{"formula": "gaseous Zr(OMe)3(OSiMe3)⁻", "case": "doublet, anion of: trimethoxo(trimethylsiloxo)zirconium", "xc": "ωB97X-D3(BJ)", "remark": "the ion is at best metastable", "shortest centre–ligand Zr–O bond distance [angstrom]": 1.993, "longest center-to-ligand Zr–O distance [angstrom]": 2.048, "minimum bond angle θ(O–Zr–O) [°]": 91, "widest O–Zr–O angle [°]": 157}
{"formula": "clean AlN(10-10) slab", "case": "surface N atom (bonded to H and 3 Al; level with the adsorbate-free surface's top heavy atom) beside the adsorbed product of the step N2H4 → NHNH2* + H* (N2H4 dissociates at a bond to H), coverage 1.08 per nm²", "xc": "HSE06 ΔSCF on r2SCAN+rVV10 geometries", "remark": "its lab check passed, but had no case like this; the product may have lower forms", "N 1s binding energy (referenced to the vacuum level of the adsorbate-free surface, calibrated to one measured line) [eV]": 402.29, "ΔEB(N 1s) relative to the substrate line [eV]": 1.17}
{"formula": "HF-mediated Si–O bond scission in the SiO2 model cluster Si(OH)3-OSi(OH)2F in water", "case": "3 further explicit waters, etchant at 1 mol/L, associative path", "xc": "r2SCAN-D4/SMD//B3LYP-D4", "remark": "this method missed its lab check; the change with temperature is unreliable", "log10(k_Eyring/s⁻¹) per bond at 80 °C with 1 mol/L etchant": 5.4}
{"formula": "GaAlAs2 (P-4m2) containing 1.4×10²¹ Zn atoms/cm³ in place of 12.5% of the Ga atoms", "case": "ordered alloy, periodic array of neutral dopants, at the undoped r2SCAN lattice, no spin-orbit coupling", "xc": "HSE06 on r2SCAN geometries", "remark": "not checked against measurements", "VBM position above EF in the charged, jellium-compensated undoped cell with the same hole count [eV]": 0.297}